1. Sr2CuFeO3S(100) (space group P4/nmm), 5.8 Å thick: r²SCAN N(E) within ~0.2 eV of E_F 0.078 states/eV per atom, spin polarization P close to the Fermi level -57.29 %, largest single-site spin moment (m_max) 3.898 Bohr magnetons
2. Ti-Ta-Nb compound Ti2TaNb3 (space group P-1), (010) facet, 10.7 Å thick: r²SCAN+D3(BJ)-ATM N(E) within ~0.2 eV of E_F 1.335 states/eV per atom
3. Ti5C4O(010) (space group Immm), 8.5 Å thick: BEEF-vdW N(E) within ~0.2 eV of E_F 0.229 states/eV per atom
4. YRu2GeSi(100) (space group I4mm), 4.2 Å thick: r²SCAN+rVV10 N(E) within ~0.2 eV of E_F 0.836 states/eV per atom
5. Ni3GeSi2, (001)-cut slab, approximately 8 Å in thickness, {101}-oriented in the parent tetragonal frame, platinum in place of the outermost nickel: HSE12s N(E) within ~0.2 eV of E_F 0.356 states/eV per atom
6. HfZr3Sb2P2 (space group P3m1): PBEsol N(E) within ~0.2 eV of E_F 0.234 states/eV per atom, isotropic shear modulus μ (Hill approximation) 72.80 GPa, modulus of elasticity (Hill average) 183.2 GPa, elastic modulus C11 186.7 GPa, elastic modulus C12 82.96 GPa, elastic modulus C13 98.71 GPa
7. Ti-Mo-Ir compound Ti3MoIr2 (space group Cmmm), (100) facet, 10.9 Å thick: N12 N(E) within ~0.2 eV of E_F 0.786 states/eV per atom
8. MgY3Ir2 (space group P4/mmm), (110) surface, 9.8 Å film: HSE03 N(E) within ~0.2 eV of E_F 0.628 states/eV per atom